Calculated properties

compound, symmetry, case, method, remark, isotropic hyperfine constant a(²⁵Mg) [MHz], anisotropic ²⁵Mg hyperfine coupling constant b (A∥ = a + 2b) [MHz]
wurtzite gallium nitride, "P63mc, No. 186", "Mg–Mn defect pair (Mg_Ga–Mn_Ga), charge 0, spin 3/2, about Cs symmetry, nucleus: Mg with 4 N at 2.02 to 2.12 Å, part of the defect, 3.18 Å from the atom with the most spin", DD-PBE0 on HSE06 geometries, the isotropic part lacks core polarization, -0.75, -0.14
rock-salt magnesium oxide, -, "Al–N defect pair (Al_Mg–N_O), charge +1, spin 1/2, about C2v symmetry, nucleus: Mg with 5 O at 2.10 to 2.11 Å and 1 N at 2.24 Å, 2.24 Å from the atom with the most spin", PBEsol on HSE06 geometries, the isotropic part lacks core polarization, 2.13, -0.15
wurtzite aluminum nitride, "P63mc, No. 186", "Mg–Sc defect pair (Mg_Al–Sc_Al), charge 0, spin 1/2, about Cs symmetry, nucleus: Mg with 4 N at 1.99 to 2.21 Å, part of the defect, 2.21 Å from the atom with the most spin", HSE, the isotropic part lacks core polarization, 9.32, -1.78
beta-gallium oxide, -, "F–Mg defect pair (F_O–Mg_Ga), charge +1, spin 1/2, on the O site with 3 Ga at a mean 1.91 Å and the Ga site with 6 O at a mean 2.00 Å, about C1 symmetry, nucleus: Mg with 5 O at 1.96 to 2.13 Å and 1 F at 2.11 Å, part of the defect, 2.13 Å from the atom with the most spin", DD-PBE0 on HSE06 geometries, the isotropic part lacks core polarization, 2.17, -0.30
HfO2, Pca21, "Mg on Hf's site next to interstitial H, charge 0, spin 1/2, about C1 symmetry, nucleus: Mg with 7 O at 2.05 to 2.41 Å and 1 H at 2.16 Å, part of the defect, 2.1 Å from the atom with the most spin", PBEsol on HSE06 geometries, this charge is never the stable one; the electron may be partly the host's own; the isotropic part lacks core polarization, 2.65, -0.16
α-alumina, -, "Mg–Mg defect pair (Mg_Al–Mg_Al), charge +1, spin 3/2, about C1 symmetry, nucleus: Mg with 6 O at 1.94 to 2.18 Å, part of the defect, 1.99 Å from the atom with the most spin", HSE, the ground state is unsure; the isotropic part lacks core polarization, 2.09, -0.31
h-boron nitride, "P63/mmc, No. 194", "Mg–Mg defect pair (Mg_B–Mg_B), at the measured lattice, charge -1, spin 1/2, about C1 symmetry, nucleus: Mg with 4 N at 1.92 to 2.27 Å, part of the defect, 1.92 Å from the atom with the most spin", DD-PBE0 on HSE06 geometries, this charge is never the stable one; the isotropic part lacks core polarization, 1.71, -1.62
4H-silicon carbide, -, "Cl–Mg defect pair (Cl_C–Mg_Si), 4H polytype, charge 0, spin 1/2, on the hexagonal site of C and the quasi-cubic site of Si, about C1 symmetry, nucleus: Mg with 3 C at 2.02 to 2.03 Å and 1 Cl at 2.32 Å, part of the defect, 3.87 Å from the atom with the most spin", HSE, the isotropic part lacks core polarization, 0.05, -0.06
HZO (HfZrO4), "Pc, No. 7", "F–Mg defect pair (F_O–Mg_Hf), polar orthorhombic phase, Hf and Zr in alternate (001) planes, charge 0, spin 1/2, on the O site with 1 Hf and 2 Zr at a mean 2.11 Å, about C1 symmetry, nucleus: Mg with 6 O at 2.09 to 2.34 Å and 1 F at 2.28 Å, part of the defect, 2.1 Å from the atom with the most spin", PBEsol on HSE06 geometries, this charge is never the stable one; the isotropic part lacks core polarization, 2.78, -0.16
C, Fd-3m, "Mg on C's site next to O on C's site, charge -1, spin 1/2, about Cs symmetry, nucleus: Mg with 1 O at 1.75 Å and 10 C at 1.84 to 2.56 Å, part of the defect, 2.55 Å from the atom with the most spin", DD-PBE0 on HSE06 geometries, the isotropic part lacks core polarization, 1.36, -0.38